DFT results

BaMgBiH (P4/nmm), (101) surface, 8.4 Å film; PBEsol; surface energy γ: 0.61 J m⁻²
ErAg2In (Fm-3m), (110) surface, 7.3 Å film; r2SCAN; net magnetic moment μ: 0.70 Bohr magnetons per atom